First-principles data

Ba2NiF6, slab cut parallel to the (0001) plane, ≈9-Å-thick layer with the outermost Ba substituted by Sr, indices in the ordered crystal's lattice basis; r2SCAN; net magnetization: 0.22 μB/atom
monoclinic WMoVSe6 (Cm, #8); BEEF-vdW; net magnetization: 0.09 μB/atom
orthorhombic CrSi2(001) surface (Fddd, #70), d_slab = 10.5 Å; r2SCAN; net magnetization: 0.27 μB/atom
tetragonal Zr2FeIn(110) surface (P4/mmm, #123), d_slab = 8.9 Å; PBEsol; net magnetization: 0.00 μB/atom
tetragonal Pb2FeTaO6(100) surface (I4/m, #87), d_slab = 11.2 Å; PBEsol (remark: not the ground state); net magnetization: 0.50 μB/atom
tetragonal Fe2PtPd(110) surface (P4/mmm, #123), d_slab = 3.8 Å; PBEsol+SOC; net magnetization: 1.74 μB/atom
tetragonal FeRhAl2(110) surface (P4/mmm, #123), d_slab = 8.2 Å; optB88-vdW; net magnetization: 0.47 μB/atom
MgMnTeSe (Pmm2); PBEsol; net magnetization: 1.25 μB/atom
Pt5Ni4, slab cut parallel to the (001) plane, thickness ≈ 8 Å, indexed as {210} in the underlying cubic cell, Cu substituted for the outermost Ni; r2SCAN; net magnetization: 0.35 μB/atom
Ti4RhAg, slab cut parallel to the (110) plane, ≈8 Å thick, Rh → Ir substitution at the outermost Rh sites; r2SCAN; net magnetization: 0.33 μB/atom
SrFeCoSi2, slab cut parallel to the (100) plane, ≈12 Å thick, Sr → Eu substitution at the outermost Sr sites; r2SCAN (remark: doubtful); net magnetization: 0.73 μB/atom
rhombohedral AgCrTe2(11-20) surface (R-3m, #166), d_slab = 3.9 Å; r2SCAN; net magnetization: 0.75 μB/atom